{"compound": "activated complex for nitrogen diffusion into the (0001) face of titanium", "system": "1.9 nitrogen atoms nm⁻², on the path linking the energetically preferred surface and subsurface (to 2.15 Å depth) positions", "method": "rev-vdW-DF2", "remark": "magnetic, but relaxed without spin", "max. host atom displacement [Å]": 0.54, "elastic energy of the host crystal [eV]": 0.81}
{"compound": "H adatom on the stepped Rh(211) surface", "system": "weakest-bound H at 15.5 atoms/nm² (11/cell), most stable site, others still adsorbed", "method": "rev-vdW-DF2", "maximal host-lattice displacement u_max produced jointly by all H atoms in the cell [Å]": 0.10, "lattice distortion energy of the host per cell, induced by all H atoms together [eV]": 0.24}
{"compound": "F adatom on Cu(111)", "system": "weakest-bound F at 5.9 atoms/nm² (3/cell), most stable site, others still adsorbed", "method": "rev-vdW-DF2", "maximal host-lattice displacement u_max produced jointly by all F atoms in the cell [Å]": 0.04, "lattice distortion energy of the host per cell, induced by all F atoms together [eV]": 0.07}